Computed values

Crystal & Symmetry & Case & Theory & Remark & Formation energy per atom [eV/atom] & experiment \\
\hline
RuNbN & P3m1 & - & PBE & - & -0.16 & - \\
WRuSi$_4$ & C2/m & - & PBE & doubtful: it includes the strain energy of another functional's geometry & -0.27 & - \\
Rb$_3$NaLi$_4$S$_4$ & P$\bar{4}$3m & - & LDA & - & -1.14 & - \\
ZrTa$_5$C$_6$ & C2/m & - & MACE-MPA-0 (machine-learned potential) & - & -0.71 & - \\
Sc$_5$YN$_6$ & C2/m & - & PBEsol & - & -2.03 & - \\
CdNiTe$_2$ & Cm & - & PBE & doubtful: it includes the strain energy of another functional's geometry & -0.13 & - \\
GeSi$_5$N$_8$ & Pm & - & AM05 & doubtful: it includes the strain energy of another functional's geometry & -1.06 & - \\
CdCu3O4 & Pm-3m & - & revPBE & - & -0.51 & - \\
Mn$_2$AlP & P2$_1$ & - & PBE & - & -0.42 & - \\
LuPdGe & P6$_3$mc & - & AM05 & - & -0.92 & - \\
KLaCrO4 & Cmcm & Amm2 order with 78% unlike pairs & PBE & - & -2.36 & - \\
Ti$_2$CrN$_3$ & C2/c & - & r²SCAN & doubtful: it includes the strain energy of another functional's geometry & -1.54 & - \\
Pb$_2$TeSe & Pmc2$_1$ & - & r2SCAN+rVV10 & doubtful: it includes the strain energy of another functional's geometry & -0.56 & - \\
MgZnSe$_2$ & R3m & - & r²SCAN & - & -1.14 & - \\
WTe2 & Pmn21 & - & LDA & doubtful: it includes the strain energy of another functional's geometry & -0.12 & formation enthalpy = -38 kJ/mol, or -0.131 eV/atom (single crystal, 298.15 K, fluorine combustion calorimetry) \\
H$_2$TaNbO$_6$ & R3 & - & LDA & doubtful: it includes the strain energy of another functional's geometry & -2.33 & - \\
Fe$_2$Pt$_2$SnSb & R3m & - & PBEsol & - & -0.09 & - \\
Na11Ag3Mn2O9 & P3 & - & PBE+U & - & -1.33 & - \\
InBPSb & P3m1 & - & LDA & - & 0.09 & - \\
FeCo$_2$Pt & P2/m & - & PBEsol & - & -0.03 & - \\
V$_6$FeNi & Pm$\bar{3}$ & - & r²SCAN & doubtful: it includes the strain energy of another functional's geometry & -0.12 & - \\
TiNbN$_2$ & P2/m & - & PET-OMat-S (machine-learned potential) & - & -1.36 & - \\
Ba$_2$CuWO$_6$ & I4/mmm & - & RPBE & doubtful: it includes the strain energy of another functional's geometry & -2.23 & - \\
InBNP & R3m & - & PBE+D3(BJ) & - & -0.22 & - \\
Sr$_4$MgCr$_3$O$_{10}$ & I$\bar{4}$m2 & - & PBEsol & - & -2.38 & - \\
TaNbN2 & Pc & - & SCAN & doubtful: it includes the strain energy of another functional's geometry & -1.23 & - \\
TiVCo$_2$Si$_2$ & Pmc2$_1$ & - & vdW-DF-cx & doubtful: it includes the strain energy of another functional's geometry & -0.74 & - \\
TiTaNb$_2$Co$_8$ & R3m & - & TPSS & doubtful: it includes the strain energy of another functional's geometry & -0.21 & - \\
MnNbGa$_2$ & Pmn2$_1$ & - & r²SCAN & not the ground state; doubtful: it includes the strain energy of another functional's geometry & -0.19 & - \\
LaRe2SiC & Cmcm & - & PBE & - & -0.43 & - \\
InGa$_3$Al$_2$N$_6$ & P3m1 & - & PBEsol & doubtful: it includes the strain energy of another functional's geometry & -0.70 & - \\
Hf3Ti5N8 & Pmmm & - & BLYP & doubtful: it includes the strain energy of another functional's geometry & -1.64 & - \\